We ran r2SCAN+rVV10 on a neutral B atom on In's site in clean InN(0001)-2×2 with In adatoms (1.30 nm² cell) (remark: this method missed its lab check; includes a rearrangement of the surface) and found that its segregation energy from the fifth atomic layer to an adatom's place (negative if favourable) is 0.32 eV and its segregation energy from the fifth atomic layer to the top atomic layer (a site that bears an adatom) (negative if favourable) is -1.47 eV.
We ran rev-vdW-DF2//r2SCAN+rVV10 on a neutral Sn atom on In's site in clean InN(0001) 2x2, In adatom model (1.30 nm² surface cell) (remark: r2SCAN+rVV10 missed its lab check; the polar slab has an unscreened field) and found that its segregation energy from the fifth atomic layer to an adatom's place (negative if favourable) is -0.23 eV, its segregation energy from the fifth atomic layer to the top atomic layer (a site that bears an adatom) (negative if favourable) is -0.53 eV and its segregation energy from the fifth atomic layer to the third atomic layer (negative if favourable) is -0.20 eV.
When a neutral O atom on As's site in bare GaAs(111)B-(2×2) (1.66 nm² surface cell) is calculated with RPBE//r2SCAN+rVV10 (remark: r2SCAN+rVV10 missed its lab check; includes a rearrangement of the surface; the dopant has lost some of that site's bonds), the segregation energy from the fifth atomic layer to an adatom's place (negative if favourable) is 0.58 eV and the segregation energy from the fifth atomic layer to the top atomic layer (a site that bears an adatom) (negative if favourable) is -0.32 eV.